Computed values

At the r²SCAN level, AlNiTi in No. 189 shows a volume-specific absorption cross-section σ_abs/V of a small sphere in H₂O (400–700 nm) of 13 μm²/μm³ and a volume-specific absorption cross-section σ_abs/V of a small sphere in H₂O (700–1350 nm) of 3.3 μm²/μm³.
At the r²SCAN+rVV10 shifted to the HSE06 gap level, NH4TcO4 in I41/a shows a n_o(589 nm) of 1.99 and a refractive index n in the crystallographic c direction at λ = 589 nm of 1.97.
According to r²SCAN, the Mössbauer hyperfine parameters of 121Sb in Pd6Sr2GeSb in No. 12 has a δ(Sb) relative to InSb of 2.23 mm/s, an electric quadrupole interaction parameter eQV_zz for antimony of -4.26 mm/s, a principal component of the electric field gradient at the antimony site of 9.72 ×10²¹ V/m² and an EFG asymmetry (Sb) of 0.25.
According to r²SCAN, Mn2LaGeSi in No. 107 has a minimum manganese–silicon bond distance d_min of 2.51 Å, a minimum manganese–germanium bond distance d_min of 2.56 Å and a minimum lanthanum–germanium bond distance d_min of 3.24 Å.